DFT results

a single Al adatom at an A step (with a square microfacet), with W in every second site of its edge, of Al(111) by r2SCAN+rVV10 (remark: this method missed its lab check on barriers; the search for paths was incomplete; the adatom is metastable, as it's lower once it enters or rearranges the surface; probably depends on the cell's size; the slab's magnetism may be an artefact; the added element's arrangement is assumed) => energy barrier for hops parallel to the step, at its lower edge 1.015 eV, E_hop for descent over the step (from the upper edge) 0.000 eV, activation energy for step descent via the exchange mechanism, starting at the upper edge 0.000 eV
ordered Hf0.5Zr0.5O2 [Pc, monoclinic], nearest-neighbor Al_Zr–Ti_Hf pair, ordered phase of the alloy, minimum-energy defect configuration at each q by HSE06 (remark: not checked against measurements) => change in charged-state formation energy at EF = VBM, q = -1, hydrostatic ΔV/V = -1.5% -108 meV, change in charged-state formation energy at EF = VBM, q = -1, hydrostatic ΔV/V = +1.5% 73 meV, E_form(ε_biax = -2%) − E_form(ε_biax = 0), (001) plane, q = -1, EF = EV -319 meV, E_form(ε_biax = +2%) − E_form(ε_biax = 0), (001) plane, q = -1, EF = EV 38 meV, formation energy change ΔE_form at the VBM for defect charge -1 (uniaxial stress ∥ [100], -1% strain) 18 meV, formation energy change ΔE_form at the VBM for defect charge -1 (uniaxial stress ∥ [100], +1% strain) -51 meV
the reaction Pt(MeCp)(CH3)3(g) + 18 N2O(g) → Pt(s) + 9 CO2(g) + 8 H2(g) + 18 N2(g) by ωB97M-V with measured sublimation enthalpies (remark: this method missed its lab check) => change in enthalpy on reaction, ΔH, at 298 K -54.67 eV
amorphous SiO2 surface model (OH coverage = 4.1 nm⁻²), band of the Si-O stretch of O bonded to Hf and Si (one mode per cell) at the reacting site before the step O-H* + O-HfCl3* → (O)2HfCl2* + HCl (earlier: HfCl4 binds at O-H and loses Cl as HCl), slab model with a cell area of 1.5 nm² by rev-vdW-DF2 (remark: not checked against measurements; one small patch, and a learned potential made the glass) => out-of-plane IR intensity per cell 320 km/mol